Relaxed structures from a DFT study of these cases:
- the reaction Zr* + F* + Htfac(g) → Zr(tfac)* + HF(g) (tfac = trifluoroacetylacetonate) at a top Zr atom (originally bonded to 6 F; already out on the surface, 6.4 Å from its lattice site) on fluorinated monoclinic ZrO2(-111), with 18.0 F per nm²
- the reaction Zr(tfac)* + 3 F* → Zr vacancy + ZrF3(tfac)(g) (tfac = trifluoroacetylacetonate) at a top Zr atom (originally bonded to 6 F; already out on the surface, 6.4 Å from its lattice site) on fluorinated monoclinic ZrO2(-111), with 18.0 F per nm²
- the reaction Zr* + 4 F* → Zr vacancy + ZrF4(g) at a top Zr atom (originally bonded to 6 F; already out on the surface, 6.4 Å from its lattice site) on fluorinated monoclinic ZrO2(-111), with 18.0 F per nm²
- the reaction Zr* + 4 F* + Htfac(g) → Zr vacancy + ZrF3(tfac)(g) + HF(g) (tfac = trifluoroacetylacetonate) at a top Zr atom (originally bonded to 6 F; already out on the surface, 6.4 Å from its lattice site) on fluorinated monoclinic ZrO2(-111), with 18.0 F per nm²
- a top Zr atom (originally bonded to 6 F; already out on the surface, 6.4 Å from its lattice site) carrying 1 tfac (the surface has 1 F fewer; tfac = trifluoroacetylacetonate) on fluorinated monoclinic ZrO2(-111), with 18.0 F per nm²

They can include metastable forms and reference structures, such as a clean host or a free molecule. Learned potentials proposed many of the starting structures, and made any amorphous part.

A slab (C5F50H4O50Zr36), relaxed in r2SCAN+rVV10 with the first 48 atoms held:
145
Lattice="11.9703 0 0 -4.9808 11.1149 0 0 0 30" pbc="T T F"
F 9.416 1.998 6.005
F 3.769 5.708 6.004
F -1.879 9.416 6
F 6.556 1.361 6.582
F 0.907 5.067 6.582
F 7.224 8.771 6.582
F 2.499 2.951 6.812
F 8.819 6.657 6.812
F 3.168 10.36 6.813
F -0.054 2.424 6.918
F 6.268 6.127 6.92
F 0.618 9.832 6.919
F 1.662 0.015 7.116
F 7.983 3.722 7.116
F 2.332 7.427 7.116
F 10.669 0.321 7.457
F 5.018 4.027 7.457
F -0.633 7.733 7.457
Zr 9.733 2.516 7.792
Zr 4.082 6.221 7.793
Zr -1.568 9.925 7.79
O 4.276 0.652 7.855
O -1.375 4.358 7.854
O 4.945 8.062 7.856
Zr 6.382 0.217 8.083
Zr 0.73 3.923 8.081
Zr 7.05 7.628 8.082
Zr 3.832 2.529 8.253
Zr -1.818 6.235 8.253
Zr 4.502 9.94 8.254
F 8.421 0.907 8.529
F 2.77 4.612 8.528
F -2.88 8.319 8.529
Zr 0.496 0.382 8.725
Zr 6.815 4.087 8.724
Zr 1.165 7.793 8.724
F 1.828 2.098 8.913
F 8.149 5.802 8.914
F 2.499 9.507 8.915
O 5.924 2.207 8.965
O 0.273 5.912 8.964
O 6.593 9.617 8.966
O -0.662 2.122 9.224
O 5.658 5.827 9.225
O 0.008 9.533 9.225
O 8.57 3.279 9.473
O 2.92 6.984 9.473
O -2.73 10.69 9.473
O 3.835 2.946 10.206
O -1.817 6.642 10.206
O 4.53 10.386 10.201
O 6.666 0.24 10.537
O 0.99 3.932 10.521
O 7.343 7.635 10.568
O 0.223 0.299 10.829
O 6.556 4.002 10.818
O 0.894 7.706 10.842
Zr 5.532 2.026 11.122
Zr -0.104 5.744 11.162
Zr 6.23 9.429 11.164
O 4.248 0.47 11.31
Zr -0.26 2.352 11.291
Zr 6.032 6.072 11.348
O 4.916 7.871 11.273
Zr 0.389 9.775 11.342
O -1.394 4.145 11.379
Zr 8.624 3.549 11.477
Zr 2.963 7.231 11.533
O 9.731 1.744 11.607
O 4.071 5.434 11.551
O -1.576 9.163 11.566
Zr -2.698 10.983 11.557
Zr 8.463 0.129 11.766
Zr 2.774 3.86 11.801
Zr -2.841 7.583 11.803
O 1.731 1.918 12.09
O 8.094 5.554 12.11
O 2.464 9.305 12.055
O 7.326 1.993 12.34
O 1.67 5.657 12.351
O -3.961 9.411 12.378
O 4.552 2.995 12.684
O -1.166 6.628 12.686
O 5.175 10.319 12.7
F -0.29 2.553 13.405
O 6.027 6.421 13.408
O 0.465 10.089 13.4
O 3.306 7.437 13.633
O 2.729 0.089 13.679
F 8.838 3.663 13.684
O 8.077 0.01 13.931
O 2.438 3.698 13.932
O -3.268 7.42 13.922
Zr 7.68 5.537 14.191
F 0.806 7.528 14.162
Zr 2.183 9.177 14.158
Zr 1.447 1.759 14.341
O 0.232 0.086 14.405
Zr 7.499 1.986 14.484
F 0.003 5.178 14.504
O 5.592 1.394 14.612
O 6.554 3.828 14.563
F 6.257 8.826 14.627
Zr 4.54 3.35 14.681
Zr 2.009 5.677 14.725
Zr -3.521 9.449 14.682
Zr 5.27 10.89 14.735
Zr -1.249 6.936 14.756
O -1.46 8.947 14.863
F 9.581 1.689 15.043
Zr -0.655 10.863 15.05
O 4.113 5.301 15.062
Zr 4.867 7.176 15.173
F 3.975 9.273 15.324
F 3.278 1.868 15.483
F 9.366 5.505 15.45
F 6.702 6.262 15.824
F 1.134 9.833 15.801
F 2.626 7.318 15.903
F 0.637 2.331 15.954
F -2.589 10.809 16.064
F 8.126 8.568 16.344
F 1.818 4.806 16.393
F -0.318 6.917 16.441
F 7.385 1.656 16.519
F 5.581 10.73 16.626
F 5.134 3.157 16.808
F 4.967 7.567 17.037
F 4.77 0.395 17.064
F 9.685 4.189 17.852
Zr 5.883 1.765 18.126
H 4.093 9.35 18.162
O 7.012 0.155 18.801
O 7.5 2.78 18.901
C 9.162 1.088 19.011
C 8.726 2.389 18.983
C 9.723 3.546 19.029
C 3.289 11.106 18.981
H 10.22 0.893 19.102
C 3.779 9.722 19.145
F -1 3.134 19.245
H 2.986 9.073 19.508
F 4.71 2.058 19.57
H 4.661 9.676 19.781
F 9.388 4.414 19.989

A slab (C5F50H4O50Zr36), relaxed in r2SCAN+rVV10 with the first 48 atoms held:
145
Lattice="11.9703 0 0 -4.9808 11.1149 0 0 0 30" pbc="T T F"
F 9.416 1.998 6.005
F 3.769 5.708 6.004
F -1.879 9.416 6
F 6.556 1.361 6.582
F 0.907 5.067 6.582
F 7.224 8.771 6.582
F 2.499 2.951 6.812
F 8.819 6.657 6.812
F 3.168 10.36 6.813
F -0.054 2.424 6.918
F 6.268 6.127 6.92
F 0.618 9.832 6.919
F 1.662 0.015 7.116
F 7.983 3.722 7.116
F 2.332 7.427 7.116
F 10.669 0.321 7.457
F 5.018 4.027 7.457
F -0.633 7.733 7.457
Zr 9.733 2.516 7.792
Zr 4.082 6.221 7.793
Zr -1.568 9.925 7.79
O 4.276 0.652 7.855
O -1.375 4.358 7.854
O 4.945 8.062 7.856
Zr 6.382 0.217 8.083
Zr 0.73 3.923 8.081
Zr 7.05 7.628 8.082
Zr 3.832 2.529 8.253
Zr -1.818 6.235 8.253
Zr 4.502 9.94 8.254
F 8.421 0.907 8.529
F 2.77 4.612 8.528
F -2.88 8.319 8.529
Zr 0.496 0.382 8.725
Zr 6.815 4.087 8.724
Zr 1.165 7.793 8.724
F 1.828 2.098 8.913
F 8.149 5.802 8.914
F 2.499 9.507 8.915
O 5.924 2.207 8.965
O 0.273 5.912 8.964
O 6.593 9.617 8.966
O -0.662 2.122 9.224
O 5.658 5.827 9.225
O 0.008 9.533 9.225
O 8.57 3.279 9.473
O 2.92 6.984 9.473
O -2.73 10.69 9.473
O 3.824 2.966 10.219
O -1.802 6.64 10.205
O 4.531 10.403 10.189
O 6.639 0.245 10.509
O 1.006 3.911 10.541
O 7.346 7.65 10.511
O 0.227 0.297 10.829
O 6.551 4.013 10.835
O 0.891 7.707 10.838
Zr -0.06 5.714 11.144
Zr 6.221 9.416 11.109
Zr 5.51 2.054 11.151
O 4.923 7.87 11.228
O 4.238 0.458 11.316
Zr -0.262 2.353 11.296
Zr 6.03 6.067 11.321
Zr 0.38 9.778 11.335
O -1.377 4.149 11.375
Zr 2.955 7.226 11.532
Zr -2.69 10.973 11.532
O 9.736 1.741 11.614
Zr 8.621 3.568 11.551
O 4.087 5.435 11.577
O -1.585 9.143 11.569
Zr 8.414 0.175 11.718
Zr -2.862 7.56 11.753
Zr 2.797 3.86 11.88
O 2.439 9.347 12.015
O 1.766 1.886 12.124
O 8.08 5.625 12.071
O 7.3 1.974 12.314
O 1.7 5.668 12.306
O -3.994 9.373 12.361
O 4.508 2.924 12.745
O -1.156 6.637 12.684
O 5.158 10.312 12.665
F -0.254 2.523 13.401
O 6.01 6.386 13.406
O 0.456 10.082 13.426
O 3.476 7.638 13.567
O 8.778 3.727 13.678
O -2.305 11.002 13.656
O 8.121 0.067 13.919
O -3.237 7.425 13.92
O 2.365 3.696 14.055
F 0.905 7.505 14.087
Zr 2.219 9.233 14.121
Zr 7.736 5.46 14.179
Zr 1.471 1.686 14.316
O 0.199 0.049 14.35
F -0.019 5.046 14.354
Zr 7.748 2.157 14.51
F 6.255 8.808 14.536
Zr -3.52 9.444 14.531
O 6.491 3.841 14.599
Zr 5.242 10.825 14.587
F 5.713 1.34 14.665
Zr -1.178 6.896 14.659
Zr 4.531 3.409 14.84
F 9.822 1.643 14.961
O 4.006 5.348 15.048
Zr 4.86 7.138 14.999
Zr 1.845 5.543 15.093
O -1.486 8.855 15.081
Zr -0.658 10.745 15.146
F 3.385 1.667 15.243
F 3.987 9.318 15.392
F 9.428 5.609 15.515
F 6.694 6.267 15.797
F 1.18 9.729 15.793
F 2.744 7.269 15.916
F 0.734 2.268 15.974
F -2.767 10.819 15.996
F 0.167 6.575 16.192
F 7.694 1.955 16.406
F 7.825 8.777 16.425
F 4.769 3.18 16.729
F 1.908 4.592 16.705
F 5.752 10.581 16.659
F 4.603 0.087 16.986
F 5.268 7.855 17
Zr 6.46 9.211 18.042
F -1.953 6.62 18.178
H 3.326 1.359 18.275
H 1.665 1.998 18.505
O -4.353 10.867 18.562
C -3.107 11.019 18.777
C 2.404 1.282 18.855
O 7.98 8.274 19.019
C -2.253 9.896 18.965
H -1.19 10.063 19.048
C -2.743 8.625 19.07
C -1.807 7.433 19.24
F -0.527 7.795 19.316
F 5.203 9.293 19.447
H 2.672 1.502 19.894
F -2.119 6.737 20.337

A slab (C5F50H4O50Zr36), relaxed in r2SCAN+rVV10 with the first 48 atoms held:
145
Lattice="11.9703 0 0 -4.9808 11.1149 0 0 0 30" pbc="T T F"
F 9.416 1.998 6.005
F 3.769 5.708 6.004
F -1.879 9.416 6
F 6.556 1.361 6.582
F 0.907 5.067 6.582
F 7.224 8.771 6.582
F 2.499 2.951 6.812
F 8.819 6.657 6.812
F 3.168 10.36 6.813
F -0.054 2.424 6.918
F 6.268 6.127 6.92
F 0.618 9.832 6.919
F 1.662 0.015 7.116
F 7.983 3.722 7.116
F 2.332 7.427 7.116
F 10.669 0.321 7.457
F 5.018 4.027 7.457
F -0.633 7.733 7.457
Zr 9.733 2.516 7.792
Zr 4.082 6.221 7.793
Zr -1.568 9.925 7.79
O 4.276 0.652 7.855
O -1.375 4.358 7.854
O 4.945 8.062 7.856
Zr 6.382 0.217 8.083
Zr 0.73 3.923 8.081
Zr 7.05 7.628 8.082
Zr 3.832 2.529 8.253
Zr -1.818 6.235 8.253
Zr 4.502 9.94 8.254
F 8.421 0.907 8.529
F 2.77 4.612 8.528
F -2.88 8.319 8.529
Zr 0.496 0.382 8.725
Zr 6.815 4.087 8.724
Zr 1.165 7.793 8.724
F 1.828 2.098 8.913
F 8.149 5.802 8.914
F 2.499 9.507 8.915
O 5.924 2.207 8.965
O 0.273 5.912 8.964
O 6.593 9.617 8.966
O -0.662 2.122 9.224
O 5.658 5.827 9.225
O 0.008 9.533 9.225
O 8.57 3.279 9.473
O 2.92 6.984 9.473
O -2.73 10.69 9.473
O 3.832 2.966 10.222
O -1.802 6.648 10.2
O 4.526 10.402 10.195
O 6.645 0.247 10.512
O 1.008 3.911 10.534
O 7.339 7.652 10.524
O 0.229 0.299 10.833
O 6.55 4.006 10.835
O 0.89 7.713 10.834
Zr 5.527 2.041 11.14
Zr -0.069 5.716 11.139
Zr 6.203 9.432 11.146
O 4.918 7.862 11.235
O 4.24 0.469 11.321
Zr -0.258 2.351 11.294
Zr 6.029 6.072 11.313
Zr 0.386 9.788 11.338
O -1.379 4.147 11.361
Zr 8.624 3.549 11.535
Zr 2.944 7.231 11.521
Zr -2.69 10.97 11.537
O 9.742 1.737 11.611
O 4.087 5.437 11.577
O -1.575 9.148 11.567
Zr -2.862 7.574 11.75
Zr 8.443 0.157 11.757
Zr 2.788 3.871 11.862
O 8.092 5.617 12.048
O 2.431 9.348 12.029
O 1.776 1.893 12.114
O 7.298 1.96 12.328
O 1.696 5.671 12.289
O -3.979 9.374 12.364
O -1.161 6.635 12.675
O 5.138 10.284 12.694
O 4.524 2.946 12.76
F -0.246 2.548 13.39
O 6.031 6.372 13.418
O 0.462 10.121 13.434
O 3.435 7.618 13.555
O 8.773 3.709 13.653
O -2.292 11.015 13.664
O -3.236 7.417 13.911
O 8.114 0.074 13.974
O 2.385 3.71 14.033
Zr 7.782 5.441 14.125
F 0.887 7.519 14.073
Zr 2.211 9.249 14.136
O 0.216 0.059 14.276
Zr 1.471 1.681 14.293
F -0.003 5.047 14.325
Zr 7.75 2.151 14.526
O 6.492 3.862 14.628
F 6.304 8.784 14.557
Zr -3.54 9.446 14.56
F 5.7 1.385 14.702
Zr -1.172 6.903 14.65
Zr 5.27 10.863 14.72
Zr 4.535 3.418 14.777
Zr 4.832 7.169 14.929
F 9.805 1.7 14.974
O 4.025 5.346 15.031
Zr 1.843 5.543 15.081
O -1.487 8.855 15.061
Zr -0.673 10.739 15.156
F 3.384 1.701 15.257
F 3.994 9.269 15.359
F 9.459 5.558 15.454
F 6.831 6.266 15.837
F 1.152 9.713 15.805
F 0.736 2.304 15.937
F 2.71 7.263 15.892
F -2.785 10.793 16.006
F 0.161 6.551 16.182
F 7.65 2.034 16.43
F 7.953 8.567 16.442
F 5.81 10.602 16.546
F 1.939 4.604 16.705
O 4.657 3.413 16.909
F 5.234 7.694 16.918
F 4.617 0.173 16.964
H 2.518 2.091 17.46
Zr 7.107 7.235 17.843
F 8.862 6.524 17.985
C 4.3 3.123 18.084
C 3.112 2.267 18.348
O 6.147 5.508 18.386
H 3.458 1.308 18.742
H 2.493 2.735 19.115
C 4.998 3.601 19.233
C 5.819 4.687 19.32
F 6.897 8.361 19.337
H 4.755 3.113 20.167
F 7.578 5.599 20.592
C 6.336 5.101 20.702
F 5.556 6.072 21.204
F 6.364 4.095 21.576

A slab (C5F50H4O50Zr36), relaxed in r2SCAN+rVV10 with the first 48 atoms held:
145
Lattice="11.9703 0 0 -4.9808 11.1149 0 0 0 30" pbc="T T F"
F 9.416 1.998 6.005
F 3.769 5.708 6.004
F -1.879 9.416 6
F 6.556 1.361 6.582
F 0.907 5.067 6.582
F 7.224 8.771 6.582
F 2.499 2.951 6.812
F 8.819 6.657 6.812
F 3.168 10.36 6.813
F -0.054 2.424 6.918
F 6.268 6.127 6.92
F 0.618 9.832 6.919
F 1.662 0.015 7.116
F 7.983 3.722 7.116
F 2.332 7.427 7.116
F 10.669 0.321 7.457
F 5.018 4.027 7.457
F -0.633 7.733 7.457
Zr 9.733 2.516 7.792
Zr 4.082 6.221 7.793
Zr -1.568 9.925 7.79
O 4.276 0.652 7.855
O -1.375 4.358 7.854
O 4.945 8.062 7.856
Zr 6.382 0.217 8.083
Zr 0.73 3.923 8.081
Zr 7.05 7.628 8.082
Zr 3.832 2.529 8.253
Zr -1.818 6.235 8.253
Zr 4.502 9.94 8.254
F 8.421 0.907 8.529
F 2.77 4.612 8.528
F -2.88 8.319 8.529
Zr 0.496 0.382 8.725
Zr 6.815 4.087 8.724
Zr 1.165 7.793 8.724
F 1.828 2.098 8.913
F 8.149 5.802 8.914
F 2.499 9.507 8.915
O 5.924 2.207 8.965
O 0.273 5.912 8.964
O 6.593 9.617 8.966
O -0.662 2.122 9.224
O 5.658 5.827 9.225
O 0.008 9.533 9.225
O 8.57 3.279 9.473
O 2.92 6.984 9.473
O -2.73 10.69 9.473
O 3.829 2.95 10.208
O -1.811 6.646 10.204
O 4.528 10.388 10.198
O 6.65 0.236 10.5
O 0.984 3.905 10.508
O 7.34 7.649 10.531
O 0.227 0.295 10.831
O 6.548 4 10.832
O 0.887 7.716 10.836
Zr 5.549 2.02 11.093
Zr -0.085 5.721 11.134
Zr 6.218 9.423 11.134
O 4.251 0.472 11.328
Zr -0.276 2.342 11.295
Zr 6.027 6.062 11.332
O 4.929 7.862 11.279
O -1.385 4.144 11.386
Zr 0.383 9.771 11.35
O 4.071 5.424 11.547
Zr 2.952 7.224 11.54
Zr -2.684 10.978 11.541
O 9.725 1.741 11.61
Zr 8.612 3.563 11.557
O -1.579 9.15 11.578
Zr 8.434 0.157 11.749
Zr 2.741 3.884 11.802
Zr -2.867 7.562 11.768
O 2.453 9.329 12.031
O 1.765 1.9 12.103
O 8.081 5.615 12.072
O 1.678 5.667 12.246
O 7.281 1.954 12.325
O -3.967 9.386 12.365
O 4.537 2.993 12.691
O -1.159 6.635 12.683
O 5.166 10.33 12.68
F -0.259 2.501 13.399
O 5.974 6.264 13.424
O 0.462 10.082 13.428
O 3.418 7.536 13.608
O 8.723 3.7 13.685
O -2.263 11.09 13.686
O 8.115 0.05 13.936
O -3.254 7.396 13.914
O 2.383 3.718 13.969
F 0.893 7.488 14.106
Zr 2.212 9.203 14.13
Zr 7.723 5.447 14.197
O 0.228 0.039 14.337
Zr 1.476 1.69 14.315
F 0.018 5.035 14.324
F 6.236 8.747 14.44
Zr 7.739 2.106 14.53
F 5.628 1.364 14.589
Zr 4.524 3.378 14.6
Zr -3.524 9.427 14.557
Zr -1.174 6.875 14.665
Zr 5.267 10.801 14.662
O 6.472 3.787 14.756
F 9.801 1.629 15.004
O -1.484 8.838 15.025
Zr 1.864 5.526 15.123
Zr 4.86 7.108 15.071
O 4.043 5.245 15.174
Zr -0.661 10.724 15.184
F 3.371 1.848 15.411
F 3.956 9.282 15.353
F 9.441 5.578 15.507
F 6.706 6.235 15.805
F 1.15 9.69 15.798
F 0.682 2.27 15.941
F 2.754 7.204 15.974
F -2.706 10.79 16.02
F 0.17 6.514 16.194
F 7.843 8.688 16.338
F 7.586 1.807 16.404
F 5.854 10.412 16.558
F 1.893 4.498 16.688
F 4.698 0.289 16.923
F 5.258 7.881 16.893
F -0.602 8.691 17.949
Zr 6.664 9.054 18.206
H 0.559 2.517 18.341
O -4.775 11.072 18.713
O -3.24 8.959 18.804
F 6.787 7.305 18.948
C 1.224 0.638 19.051
C -2.335 9.809 19.073
C 2.488 0.052 19.24
C 1.021 2.102 19.238
C -0.946 9.174 19.169
F 5.131 9.467 19.244
H 3.342 0.665 19.48
H 1.95 2.625 19.452
F -0.001 10.031 19.55
F -0.949 8.144 20.017
H 0.319 2.256 20.061
